Calculated properties

compound, case, method, remark, Bader charge of the Si atom [e], total ligand charge by Bader partitioning [e], outward shift of the Si atom [angstrom], minimum Si-surface bond length [angstrom], number of remaining Si–surface bonds
amorphous SiO2 with a free OH coverage of 1.4 per nm², "top Si atom (originally bonded to 4 O) carrying 3 hfac (the surface has 3 H on its O atoms), surface unit cell of 1.45 nm²", r2SCAN+rVV10, "a state may be metastable; another bridge of the slab opens too; crowded by its periodic images; one patch of a glass that a learned potential made; the site is in a strained three-membered ring; the surface is metastable, as it has a lower form", 3.37, -2.58, 2.48, 1.65, 1